Computed values

Calculations on monoclinic CoPd₇Ga₄ (space group No. 11) with DFT (r2SCAN) yield a G of 52 GPa and a tensile modulus of 140 GPa.

Calculations on trigonal Fe₃Sc₅O₁₂ (space group No. 157) with DFT (r2SCAN) yield a G of 76 GPa and a tensile modulus of 201 GPa.

Calculations on triclinic Li₂Cr₂[BO₂(OH)]₃(BO₃) (space group No. 1) with r2SCAN+U yield a G of 52 GPa and a tensile modulus of 129 GPa.

Calculations on ReIrAl4 (space group F222) with DFT (r2SCAN) yield a G of 118.6 GPa and a tensile modulus of 296 GPa.

Calculations on monoclinic MoF₄ (space group No. 14) with r2SCAN+U+rVV10 yield a G of 23 GPa and a tensile modulus of 56 GPa.

Calculations on orthorhombic CaPbMgSnTe₄ (space group No. 47) with r2SCAN+rVV10 yield a G of 28 GPa and a tensile modulus of 69 GPa.

With DFT (r2SCAN), we obtain for tetragonal Zr₂Ir₅AlB₂ (space group No. 127) a G of 126 GPa and a tensile modulus of 325 GPa.

Calculations on cubic LiGa₆As₉ (space group No. 216) with DFT (r2SCAN) yield a G of 27 GPa and a tensile modulus of 71 GPa.

With r2SCAN+rVV10, we obtain for OsSbSe (space group P21/c) a G of 100 GPa and a tensile modulus of 246 GPa.

Calculations on SrCr3O4 (space group Pm-3n) with r2SCAN+U yield a G of 84 GPa and a tensile modulus of 213 GPa.

Calculations on Ti4MoC3N2 (space group P63/mmc) with DFT (r2SCAN) yield a G of 206 GPa and a tensile modulus of 501 GPa.

With DFT (r2SCAN), we obtain for hexagonal VMoN₂ (space group No. 194) a G of 169 GPa and a tensile modulus of 425 GPa.